First-principles data

Compound & System & Functional & Remark & Result \\
\hline
hydroxylated α-quartz SiO$_{2}$(10$\bar{1}$0) with 7.6 vicinal silanols nm⁻² & etch step (*O)3Si(OH) + H2O(g) → (*O)2Si(OH)2 + *OH (H2O breaking the Si-O back bond, with a neighbouring group of the surface as the proton's relay), 1.31 nm² cell & HSE06-D3(BJ)//r2SCAN+rVV10 & not checked against measurements & E$_{ads}$ of the reactant (negative if bound) -0.63 eV; reaction energy ΔE$_{r}$ (product relative to isolated reactants) 1.46 eV; product energy relative to the separated reactants at the best site found -0.02 eV \\
Cl-covered Ge(111) & reaction GeH4(g) + Cl* → GeH3* + HCl(g) (exchange with a surface group; the two bonds swap partners) at a surface Ge atom, 1.25 nm² cell & HSE06-D3(BJ)//r2SCAN+rVV10 & not checked against measurements & reactant adsorption energy (negative if bound) -0.19 eV; overall reaction energy, from separated reactants to separated products -0.14 eV \\